Mn substituting for W (Mn_W) in WO3 (tungsten oxide) [P2_1/c, #14] was studied in DD-RSH-CAM, where its distance from the Mn atom to its nearest neighbour, O (charge +1) equals 1.78 Å, its displacement of the Mn atom from the lattice site (charge +1) equals 0.91 Å, its distance from the Mn atom to its nearest neighbour, O (charge -4) equals 1.87 Å, its displacement of the Mn atom from the lattice site (charge -4) equals 0.18 Å, its distance from the Mn atom to its nearest neighbour, O (charge -5) equals 1.81 Å and its displacement of the Mn atom from the lattice site (charge -5) equals 0.11 Å.